Computed values

- reaction Hf(CH3O)(MeCp)(CH3)* → Hf(CH3O)(CH3)* + (MeCp)* on Hf/N-terminated HfN(100): rev-vdW-DF2 (remark: this method missed its lab check) activation barrier from the adsorbed reactant 1.49 eV
- bare Ag(111), ordered monolayer of the phosphonic acid C8H19O3P (R-PO(OH)2 → RPO3* + H2, R = octyl), 3.97 molecules per nm², 2 per cell: rev-vdW-DF2 (remark: not checked against measurements) reaction energy per molecule (from the uncoated surface and the gas, negative if favourable) -0.27 eV, reaction energy per area (from the uncoated surface and the gas, negative if favourable) -1.1 eV/nm², work function of the uncoated surface 4.80 eV